* Al6Tl4Na4Si6O24BrF (P2): Boltzmann equation in the hybrid HSE06 fraction of the lattice thermal conductivity due to wave-like tunneling at 300 K with the HSE06 hybrid functional 60 %, κ_L,max/κ_L,min at 300 K (HSE06, BTE) 1.02, min. principal κ_L (300 K, BTE, HSE06) 1.00 W m⁻¹ K⁻¹, HSE06 average phonon linewidth-to-frequency ratio at 300 K 5.7 %, direction-averaged lattice thermal conductivity κ_lat at 300 K from the HSE06 phonon BTE 1.01 W m⁻¹ K⁻¹
* Bi2Y5O6F9 (Cm): Boltzmann equation in the hybrid HSE06 fraction of the lattice thermal conductivity due to wave-like tunneling at 300 K with the HSE06 hybrid functional 49 %, HSE06 average phonon linewidth-to-frequency ratio at 300 K 5.1 %, direction-averaged lattice thermal conductivity κ_lat at 300 K from the HSE06 phonon BTE 1.53 W m⁻¹ K⁻¹
* V2ZnMg2O8 (Cmce): Boltzmann equation in the hybrid HSE06 fraction of the lattice thermal conductivity due to wave-like tunneling at 300 K with the HSE06 hybrid functional 18 %, κ_L,max/κ_L,min at 300 K (HSE06, BTE) 1.18, min. principal κ_L (300 K, BTE, HSE06) 3.09 W m⁻¹ K⁻¹, HSE06 average phonon linewidth-to-frequency ratio at 300 K 2.9 %, direction-averaged lattice thermal conductivity κ_lat at 300 K from the HSE06 phonon BTE 3.43 W m⁻¹ K⁻¹